Computed values

At the HSE06-D3(BJ)//r²SCAN+rVV10 level, the etch step (*O)TiF3 + HF(g) + H2O(g) → *OH + H2O(g) + TiF4(g) (HF breaking the last Ti-O back bond, with H2O as the proton's relay; once the site has reacted with 2 HF; Ti in place of the reacting Si atom; the site also has a dative bond to *OH) on single-silanol-terminated (101) surface of α-cristobalite SiO2 with a hydroxyl density of 4.9 nm⁻² (1.63 nm² cell) (remark: r2SCAN+rVV10 missed its lab check on barriers; a higher saddle may lie on the way; the saddle covers only a later part of the step) shows an E_act (adsorbed reactants → TS) of 0.78 eV. At the rev-vdW-DF2 level, a bilayer of GaSe-type Ga2SeTe (Se-Ga-Ga-Te from the bottom) on GaSe-type Ga2SeTe (Te-Ga-Ga-Se from the bottom) in AbbA BaaB stacking (sites lettered from the bottom, anions in capitals) (remark: not checked against measurements) shows an absolute VBM position (referenced to the vacuum above) of -5.184 eV and a conduction band edge Ec relative to the vacuum level on the upper side of -4.209 eV. According to r²SCAN+rVV10, a rutile cell of 16 TiO2 formula units in which 1 Mg and 2 Sb occupy Ti sites (lowest arrangement found, stress-free, space group Cm, the ideal rutile cell's axes a ≤ b) (remark: this method missed its lab check; the rutile cell can't hold a distortion that may lower it; functionals disagree on whether it's polar; the cell is polar, so this may be a frozen ferroelectric's response; its symmetry isn't settled; undoped rutile TiO2 comes out much too soft) has a wavenumber of the soft transverse optical phonon polarised along a of -11 cm-1, a frequency of the b-polarised soft phonon of -11 cm-1, a soft TO mode frequency for E ∥ c of 37 cm-1, a soft-mode fraction of the ionic dielectric constant along a of 0.92, a fractional soft-mode contribution to ε_ion along b of 0.92 and a soft-mode dielectric strength normalised to the sum over all polar phonons (E ∥ c) of 0.46. According to ωB97M-V//ωB97X-D3(BJ), the gas-phase protolysis WHCp2(OH) + H2O → WCp2(OH)2 + H2 has an Eckart tunneling correction factor for the highest transition state at 100 °C of 1.4, an Eckart tunneling correction factor for the highest transition state at 200 °C of 1.2, an Eckart tunneling correction factor for the highest transition state at 300 °C of 1.2 and an Eckart tunneling correction factor for the highest transition state at 400 °C of 1.1. According to r²SCAN with HSE06 band edges, a substitutional vanadium impurity at the yttrium site in Al3YN4 [Cm] (an ordered alloy, with the pure elements as reservoirs) (remark: not checked against measurements) has a ΔHf (EF = E_VBM + Eg/2) of -0.44 eV and a stable charge state q at midgap EF of 1 e. At the harmonic transition-state theory on r²SCAN+rVV10//rev-vdW-DF2 level, Ru(cymene)(chd)* ⟶ Ru(cyclo[C(CH(CH2)(CH3))CHCHC(CH3)CHCH])(chd)* + H* over ruthenium(10-15) with a preadsorbed NH density of 5.9 nm⁻² (1.69 nm² cell, chd: 1,3-cyclohexadiene, cymene: p-cymene) (remark: the same calculation in rev-vdW-DF2 missed its lab check on clean surfaces' barriers; the layer rearranges into a higher form than its reference, and a lower one may exist; the search may have missed a lower arrangement of the layer; a lower path, on which other bonds change too, may exist; may be too fast, as any rise to the separated fragments isn't counted) shows a log10 of the probability of reaction per impinging gas molecule at 300 °C, provided the layer does not block it of 0.0. At the hybrid DFT (HSE06) level, a substitutional calcium impurity at the boron site in c-boron nitride (remark: not converged with the cell's size; not checked against measurements) shows a spectral width of the emission at T = 300 K (e⁻ capture, initial q = 0) of 0.62 eV. At the r²SCAN-D4//ωB97X-D3(BJ) level, the gas-phase dissociative electron attachment e⁻ + CrO2(OiPr)2 → CrO2(OiPr) + OiPr⁻ (remark: not checked against measurements; the double hybrid and the other functionals disagree) shows a thermochemical threshold at 0 K of 1.80 eV. At the r²SCAN+rVV10 level, the reaction Al-O + HCl → Al-Cl + H-O of one molecule with one Al-O bond in amorphous Zr2Al2O7 network (at one 1.78 Å bond picked for a low transition state, with the attacked Al bonded to 4 O, and the leaving O to 1 Al and 2 Zr at angles of 93° and 104° to the bond, in the product) (remark: a learned potential made the glass; other bonds change too; the molecule falls apart with no barrier; the attacked bond doesn't fully break) shows a q_Bader(attacked Al) of 2.49 e, a Bader charge of the leaving oxygen of -1.46 e, a net Bader charge on the reacting molecule's Cl of -0.80 e and a net atomic charge of the transferred H from Bader analysis of 0.64 e. At the r²SCAN ΔSCF level, C on Si's site next to Si on C's site in 4H-SiC [P63mc] (4H polytype, charge 0, on the Si site with 4 C at 1.88 to 1.89 Å and the C site with 4 Si at 1.88 to 1.90 Å, atom: Si with 1 C at 1.85 Å and 3 Si at 2.19 to 2.20 Å, part of the defect) (remark: such values missed their lab check; the frozen core may make Si's shifts 10 to 20% too large) shows a Si 2p core-level binding energy shift relative to the average over Si sites in the perfect crystal of -2.38 eV, an initial-state component of the Si 2p XPS chemical shift, referenced to the mean of all silicon sites in the defect-free crystal of -2.10 eV and a ΔEB(Si 2p) due to final-state effects (vs. site-averaged Si in the pristine host) of -0.28 eV. According to DFT (r2SCAN), an In atom (neighbours O at 2.16, 2.19, 2.24, 2.24 and 2.29 Å; H at 1.89 Å; nearest metal In at 3.29 Å; 1.89 Å from the defect) at an O vacancy holding one H (charge +1; as H on metal; the missing O was bonded to 4 In; nearest metals In at 2.0 Å, In at 2.2 Å, In at 2.3 Å, In at 2.6 Å and In at 3.6 Å) in amorphous In-Ga oxide (In:Ga = 2:1) (remark: such values missed their lab check, which had only other elements; a learned potential made the glass) has a quadrupole coupling constant C_Q of ¹¹⁵In of 80 MHz and a ηQ of 0.36. At the ωB97M-V/C-PCM//B3LYP-D4 level, HCl attack on an In(OH)2(H2O)-SbH2 cluster representing InSb with In–Sb bond rupture in aqueous medium (3 further explicit waters, etchant at 1 mol/L, its parts already together, a path on which the metal first binds the new group) (remark: this method missed its lab check; the vibrations don't confirm a saddle; includes the metal's uptake of water; the metal may hold too few waters) shows a Gibbs free energy of TS3 (In-Sb bond cleavage) relative to the separated reactants at 25 °C of -16.4 kJ/mol. According to HSE06 on r²SCAN+rVV10 geometries, Hf0.5Zr0.5O2 in the monoclinic P21/c phase (clamped to the polar phase's (011) plane at +1% biaxial strain, in its own lowest orientation, one quasi-random Hf16Zr16O64 cell) (remark: not checked against measurements) has a film energy relative to the polar orthorhombic phase (Pca2_1) film of 59.5 meV per formula unit. According to DFT (r2SCAN), Au on Si's site next to N on Si's site in diamond cubic Si [Fd-3m] (net spin 2 μB at charge 0 and 1 μB at charge -1) (remark: the spin is unsure; this method missed its lab check) has a trap level Et − Ev (-/0) of 0.54 eV and a trap depth Ec − Et (-/0) of 0.23 eV. According to r²SCAN on HSE06 geometries, a defect pair of a substitutional yttrium impurity at the aluminum site and a substitutional yttrium impurity at the aluminum site in alpha-alumina [R-3c] (charge +2, spin 1, about C1 symmetry, nucleus: Y with 9 O at 2.04 to 2.91 Å, part of the defect, 6.14 Å from the atom with the most spin) (remark: the isotropic part lacks core polarization) has an A_iso(⁸⁹Y) of 2.17 MHz and an anisotropic ⁸⁹Y hyperfine parameter b (A∥ = a + 2b) of -0.60 MHz. According to rev-vdW-DF2, the reaction SiHI3* → SiHI2* + I* on Ni-terminated δ-Ni2Si(100) (axes b < a < c) precovered with 15.3 Si per nm² (1.05 nm² cell) (remark: this method missed its lab check on clean surfaces' barriers) has a forward activation barrier from the adsorbed reactant of 0.40 eV, an Ea of the reverse step, with the products adsorbed apart as the reference of 1.53 eV and an ETS − E(gas-phase reactant) of -0.36 eV. At the B3LYP-D4/C-PCM level, the second transition state in the aqueous cleavage of the Si-H bond of SiF3-H by OH⁻ with N(CH3)4⁺ (3 further explicit waters, etchant at 1 mol/L, its parts already together, associative path; at this point: Si-O forms) shows a Si–H distance to the leaving group of 1.492 Å, an absolute value of the imaginary frequency of 52 cm-1, a forming Si–O bond distance of 2.976 Å and an angle θ between the incipient bond and the bond to the leaving group (LG) of 77 °. At the HSE06 (relaxed in HSE06) + transition-state theory with r²SCAN prefactors level, interstitial O in amorphous In-Ga-Zn oxide (In:Ga:Zn = 2:1:1) (mean over sites) (remark: a learned potential made the glass; not checked against measurements; it may sooner change its charge at most sites; a lower hop is often missed) shows a decimal logarithm of the per-second rate at which the extra oxide ion moves on over the lowest barrier, charge -2, at 100 °C of 0.8 and a decimal logarithm of the per-second rate at which the extra oxide ion moves on over the lowest barrier, charge -2, at 250 °C of 4.4. According to ωB97M-V without VV10//ωB97X-D3(BJ), gaseous Nb(SiMe3)F4 (name: tetrafluoro(trimethylsilyl)niobium) (remark: not checked against measurements) has a static isotropic electronic polarizability α_iso of 16.4 Å3. According to r²SCAN-D4//ωB97X-D3(BJ), the product complex of the gas-phase ligand exchange IrCl(CO)3 + Al(N(CH3)2)3 → Ir(N(CH3)2)(CO)3 + Al(N(CH3)2)2Cl (singlet) (remark: not checked against measurements) has a ΔH_298 with respect to the isolated reactants of -182.6 kJ/mol. According to rev-vdW-DF2, an ordered monolayer of the thiol C12H26S (R-SH → RS* + ½ H2, R = dodecyl) on bare (001) facet of the β polymorph of Mo2N (3.69 molecules per nm², 2 per cell) (remark: r2SCAN+rVV10's magnetism here may be an artefact) has a N_gauche in the tails of 0 per cell, a mean number of surface anchoring bonds of 3 per molecule and a bond length ⟨r(S_mol–Mo_surf)⟩ of 2.57 Å. According to DD-PBE0 on HSE06 geometries, a defect pair of a substitutional germanium impurity at the aluminum site and a missing nitrogen atom in aluminum nitride (charge -1, spin 1/2, about Cs symmetry, nucleus: Al with 4 N at 1.89 to 1.90 Å, 3.27 Å from the atom with the most spin, mean of 2 alike) (remark: this charge is never the stable one; the isotropic part lacks core polarization) has an isotropic hyperfine parameter a for ²⁷Al of 17.5 MHz and an axial part b of the aluminum-27 hyperfine interaction (A∥ = A_iso + 2b) of 1.17 MHz. According to optB88-vdW//rev-vdW-DF2, the reaction CH3OH* → CH3* + OH* on Ir(111) precovered with 1.9 hfac per nm² (1.61 nm² cell, hfac: hexafluoroacetylacetonate) (remark: not checked against measurements; the layer rearranges into a higher form than its reference, and a lower one may exist) has a reaction energy for separately adsorbed reactants and products of 0.29 eV. According to RPBE, Pt at the coincidence interface of Rh(111) with Al-terminated α-Al2O3(0001) (one solute atom per 0.75 nm², matched at 3:1 surface cells, rotated by 30°, Al2O3 strained by -2.2% and -2.2%) (remark: the same calculation in r2SCAN missed its lab check; an idealized interface, with no sites tried inside the Al2O3; the cell's two interfaces act on each other across the thin layer) has a solute-induced change in the work of separation per solute atom in the Rice-Wang model, solute on the Rh side after fracture (negative = embrittling) of -0.31 eV. According to transition-state theory with Eckart tunneling on ωB97M-V//ωB97X-D3(BJ), the protolytic elimination of HBr from WBr2F3 + HF to form WBrF4 in the gas phase (remark: this method missed its lab check on rates; overstated, as the saddle lies below the reactants; strong spin-orbit coupling is left out) has a decadic logarithm of the fraction of reactive collisions in the infinite-pressure limit at 100 °C of -2.2, a decadic logarithm of the fraction of reactive collisions in the infinite-pressure limit at 200 °C of -2.7, a decadic logarithm of the fraction of reactive collisions in the infinite-pressure limit at 300 °C of -3.0 and a decadic logarithm of the fraction of reactive collisions in the infinite-pressure limit at 400 °C of -3.2. According to LAK on r²SCAN geometries, AlSb (space group F-43m) doped with Si to 1.1×10²¹ cm⁻³ (6.25% substitution of Sb) (periodic array of neutral dopants, at the undoped r2SCAN+rVV10 lattice, no spin-orbit coupling) (remark: the same calculation in HSE06 missed its lab check) has a plasma effective mass of holes (undoped host, rigid bands, same carrier density) of 0.446 m_0 and an unscreened plasmon energy of the undoped host at matched hole density in the rigid-band approximation (RBA) of 1.82 eV. According to r²SCAN+rVV10, a slab of Pca2_1 HfO2(111) in contact on both sides with the (111) surface of short-circuited palladium electrodes (6 cation planes thick, fcc Pd strained to fit the film, abrupt single-domain model, polarization counted from cubic fluorite, at the interface that the polarization points toward) (remark: not checked against measurements) has an out-of-plane separation Δz between the film's outermost cations and the electrode's terminating plane of 2.73 Å, an out-of-plane buckling of the electrode's atomic layer adjacent to the film of 0.28 Å, a Bader charge per unit area of the electrode half nearer the interface of -1.23 e/nm², an average Bader charge of the film's outermost O atoms of -1.25 e and a maximum protrusion of film oxygen beyond the film's outermost cations of 0.81 Å. According to r²SCAN+rVV10, the 10-cation-layer rutile (P42/mnm) GeO2(001) slab in vacuum (2×2 cell, with 4 H2O taken up on each face per 78 Å² cell) (remark: not checked against measurements) has a mean d(M–O_2c) at the surface of 1.80 Å, a mean Bader charge of 2-coordinate oxygen at the surface of -1.29 e, an avg. M–OH bond length (surface OH, bound to 1 cation) of 1.78 Å, an average Bader charge on surface OH species coordinated to 1 metal atom of -0.60 e, an average bond length of surface OH bridging 2 metal atoms of 1.94 Å and a mean Bader charge of surface μ_2-OH of -0.63 e. At the PBE0-D3(BJ)//ωB97X-D3(BJ) level, the gas-phase dissociative ionization e⁻ + Ti(OMe)4(NHMe2) → Ti(OMe)3(NHMe2) + OCH3⁺ (rearranged) + 2 e⁻ (remark: not checked against measurements) shows a thermochemical threshold at 0 K of 11.03 eV. According to DFT (PBEsol), cobalt [P63/mmc] (under a constant hydrostatic tension of 2 GPa, in shear on (0001) along [1-100], other stresses relaxed, stress and strain counted from the hydrostatic state) has a strain enthalpy at 1.4% shear strain of 0.7 meV/atom, a strain enthalpy at 3.5% shear strain of 4.3 meV/atom, a strain enthalpy at 7% shear strain of 16.7 meV/atom, a strain enthalpy at 8.8% shear strain of 25.0 meV/atom, a strain enthalpy at 9.3% shear strain of 27.8 meV/atom and a strain enthalpy at 10.5% shear strain of 33.8 meV/atom. According to PBE0-D3(BJ)//ωB97X-D3(BJ), the product complex of the gas-phase ligand exchange RuF5 + SiCl4 → RuClF4 + SiCl3F (quartet) (remark: not checked against measurements) has a ΔH_298 with respect to the isolated reactants of -147.2 kJ/mol. According to DFT (LDA), rock-salt ZnO with 1 Be for Zn in 16 formula units (stress-free, space group R3m, pseudocubic axes a ≤ b ≤ c) (remark: the same calculation in r2SCAN+rVV10 missed its lab check) has a wavenumber of the soft transverse optical phonon polarised along a of 177 cm-1, a frequency of the b-polarised soft phonon of 177 cm-1, a soft TO mode frequency for E ∥ c of 177 cm-1, a soft-mode fraction of the ionic dielectric constant along a of 0.11, a fractional soft-mode contribution to ε_ion along b of 0.11 and a soft-mode dielectric strength normalised to the sum over all polar phonons (E ∥ c) of 0.11.